- rhombohedral Gd3BiSn4O14 (R-3m): r²SCAN energy above hull 4 meV/atom, cohesive energy 5.56 eV/atom, density 7.88 g/cm³, formation energy with spin-orbit coupling -2.478 eV/atom
- orthorhombic ScIr5 (Cmmm): r²SCAN mean Bader charge (Sc) 1.64 e, mean Bader charge (Ir) -0.33 e
- silinaite (NaLiSi2O5·2H2O): r²SCAN quadrupole coupling size (Li) 0.033 MHz, highest NQR line (Li) 0.017 MHz, field gradient Vzz (Si) -3.27 ×10²¹ V/m², field gradient's asymmetry (Si) 0.13
- Sc2Sn3Bi (I41/amd): r²SCAN interband ε2 (0.5 eV) 95, interband ε2 (0.75 eV) 57, interband ε2 (1 eV) 42, interband ε2 (1.25 eV) 33, interband ε2 (1.5 eV) 27, interband ε2 (2 eV) 21
- Mg2Ga (Cmcm): r²SCAN nearest neighbours (Mg–Ga) 2.87 Å
- AgCu4F7 (Imm2): r²SCAN distance to the next valence band of its spin 0.00 eV
- tetragonal BaYBi (I4/mmm): r²SCAN+rVV10 volume 37.3 Å³/atom
- monoclinic Mg8Ir2Ga (C2/m): r²SCAN states at Fermi level with spin-orbit coupling 0.30 per eV per atom
- tetragonal ZrCuAs2 (I4/mmm): r²SCAN unscreened plasma energy of free electrons 4.66 eV, least unscreened plasma energy over polarisations 2.81 eV, lowest plasmon 18.43 eV, sunlight absorbed by an opaque piece 41 %, daylight through a 10 nm film 23 %, width of hyperbolic range 0.00 eV
- orthorhombic manganese selenate (MnSeO4) (Pmn21): r²SCAN+U net moment 0.00 μB/atom
- tetragonal Nb4FeGe (P4/mcc): r²SCAN plasma frequency 1.83 eV, rms Fermi velocity 1.65 ×10⁵ m/s, resistivity times mean free path 26.8 ×10⁻¹⁶ Ω m², lowest plasma frequency 1.71 eV, highest plasma frequency 2.03 eV, resistivity times mean free path along best axis 25.2 ×10⁻¹⁶ Ω m²
- triclinic Cs4GeO4 (P-1): r²SCAN shifted to the HSE06 gap refractive index at 589 nm (at 31° from b) 1.76, refractive index at 589 nm (at 40° from c) 1.77, refractive index at 589 nm (at 57° from c) 1.78